First-principles data

HSE06 gives monoclinic HfTiSn2S8 (C2/m) a calculated band gap of 1.0 eV.